When ordered Mo0.5W0.5O3 [P4mm, tetragonal] (+1.5% [100] uniaxial strain) is calculated with PBEsol, the volume per atom is 14 Å³/atom.

When Ti4H5 [P-42m, tetragonal] is calculated with PBEsol, the DOS near E_F (about ±0.2 eV) is 0.577 states/eV per atom.

When Hf2VN3 [P2/m, monoclinic] is calculated with HSE06, the calculated E_g is 0.0 eV.

We ran MACE-MPA-0 (machine-learned potential) on La2HgSnO6 [P4/mmm, tetragonal] and found that its volume per atom is 15 Å³/atom.

When ordered Sn0.25Ge0.75O2 [Immm, orthorhombic] (+2.4% [010] uniaxial strain) is calculated with PET-OMAD-S (machine-learned potential), the strain energy is 6.115 meV atom⁻¹ and the uniaxial normal stress (compression negative) is 7.915 GPa.

We ran PET-MAD-S 1.6 (machine-learned potential) on ZnRuP2 [R3m, rhombohedral] and found that its compression modulus is 97 GPa.

We ran PBE+D3 on BiSb3Te6 [R3m, rhombohedral] (-1.2% [1-100] uniaxial strain) and found that its strain energy is 0.815 meV atom⁻¹ and its uniaxial normal stress (compression negative) is -0.650 GPa.

When gadolinium oxide (Gd2O3) [Ia-3, cubic] is calculated with r2SCAN, the m_h* (harmonic average over directions) is 1.692 mₑ and the maximum atom-resolved spin moment is 6.862 μB.

We ran optB88-vdW on HfGeSi [Fdd2, orthorhombic] and found that its volume per atom is 17 Å³/atom.

We ran PBEsol on platinum (Pt) and found that its C44 is 80.51 GPa, its isotropic Poisson ratio (VRH) is 0.391, its longitudinal sound velocity v_l (polycrystalline) is 4.200 km/s, its transverse sound velocity v_t of the polycrystalline aggregate is 1.774 km/s and its θ_D from the mean sound velocity is 242.1 K. As measured, it has a C44 of 76.5 GPa (single crystal, 300 K), a Poisson's ratio of 0.38 (fcc, commercial purity), a longitudinal speed of sound of 3.96 km/s (polycrystal, 293 K), a transverse speed of sound of 1.67 km/s (polycrystal, 293 K) and a Debye temperature of 225 K (fcc, 298 K).

When LiBiTi2O6 [P4/mmm] is calculated with LDA (remark: doubtful: it includes the strain energy of another functional's geometry), the ΔE_f is -2.7 eV atom⁻¹.

When LaCeBr6 [P-6, hexagonal] (+3% [0001] uniaxial strain) is calculated with PBE, the average Poisson strain is -1.603 %.

When bismuth telluroiodide (BiTeI) [P21/c, monoclinic] (in the AuTeI lattice) is calculated with PBE0@PBE, the calculated minimum direct energy gap is 1.438 eV. In experiments on unstrained BiTeI (P-3m1), the band gap is 0.38 eV.

When Mn2CoNiSb2 [R3m, rhombohedral] is calculated with PBEsol, the a is 4.073 Å, the cell parameter along the c axis is 20.03 Å, the crystal density is 8.154 g/cm^3, the ⟨d_NN⟩ is 2.486 Å, the min. Sb–1NN distance is 2.481 Å and the longest Sb–neighbour distance in the first coordination sphere is 2.519 Å.

When ordered CdS0.5Se0.25Te0.25 [Cm, monoclinic] is calculated with HSE06@PBE, the calculated E_g is 1.2 eV.

We ran PET-OMat-S (machine-learned potential) on L12 YPd3 [Pm-3m] and found that its compression modulus is 120 GPa.